Calculated properties

[r2SCAN] LiLuPb (P6̄2m): volumetric mass density = 9.37 g/cm³, decomposition energy ΔEd (compound minus competing phases) = -70 meV per atom, E_coh per atom = 3.48 eV atom⁻¹, DOS at EF = 0.10 per eV per atom
[r2SCAN+rVV10] TlReOCl₅ (Cc): volumetric mass density = 5.05 g/cm³, E_coh per atom = 3.59 eV atom⁻¹
[PBE] Pd₃Ga₂ (Pnma): incompressibility = 116 GPa
[r2SCAN+U+rVV10] Co₄RhO₅(OH)₅ (P2₁): total magnetic moment per atom = 0.0 μB/atom
[r2SCAN+rVV10] Mg₂Al₂Se₅ (P3̄m1): volume = 23 Å3/atom
[r2SCAN] Be16C3N7 (R-3m): volume = 7 Å3/atom
[HSE06] CsNaBiSb (P2₁2₁2₁): computed minimum direct band gap = 0.44 eV
[r2SCAN+rVV10] LiLuO2 (R-3m): E_form = -3.2 eV atom⁻¹
[HSE06] RbSbAsF₇ (P1): computed minimum direct band gap = 5.84 eV
[r2SCAN] Na₃MnSnP₃ (P4̄m2): total magnetic moment per atom = 0.0 μB/atom
[PBEsol+U+V (U and V by linear response)] Na₂CrF₄ (P2₁/c), element: Cr: highest PBEsol+U+V on-site magnetic moment = 3.09 Bohr magnetons
[r2SCAN+U] La₂CrO₅ (Pnma): total magnetic moment per atom = 0.0 μB/atom
[PBE] Ga4SiSe2 (R3m): total magnetic moment per atom = 0.0 μB/atom
[r2SCAN] SrPdSnF (P4/nmm): volumetric mass density = 6.44 g/cm³, decomposition energy ΔEd (compound minus competing phases) = 101 meV per atom, E_coh per atom = 4.46 eV atom⁻¹, DOS at EF = 0.25 per eV per atom
[HSEsol] Tl₂GeS₃ (P1̄): total magnetic moment per atom = 0.0 μB/atom
[r2SCAN+rVV10] LiBiTe2 (R-3m): computed minimum direct band gap = 1.43 eV
[r2SCAN+U] CeLuPaO₆ (Imm2): volumetric mass density = 9.22 g/cm³, decomposition energy ΔEd (compound minus competing phases) = 5 meV per atom
[r2SCAN] Cs₄K₂(O₂)₃ (Immm): computed bandgap = 2.3 eV
[HSE06] BiGeSbO₆ (P312): E_form = -1.5 eV atom⁻¹
[PBE] Eu₂VI₄Br₂ (C2/m): volume = 43 Å3/atom
[r2SCAN] Li₂Mn₂GaTe₅ (C2): site magnetic moment (max.) = 4.26 Bohr magnetons, magnetization = 0.34 T, Fermi-level spin polarization magnitude = 100 %, magnetic energy difference ΔE = E_other − EFM (lowest-energy other order) = 29 meV per magnetic atom
[r2SCAN] NaAu₂Ga₂ (Pmmn), nonmagnetic calculation: volumetric mass density = 9.26 g/cm³, E_coh per atom = 3.05 eV atom⁻¹, DOS at EF = 0.27 per eV per atom
[PBE] TiW₄C₅ (P6₃/mmc), nonmagnetic calculation: volume = 11 Å3/atom
[r2SCAN+rVV10] Cs2LiAs7 (P21): E_form = -0.5 eV atom⁻¹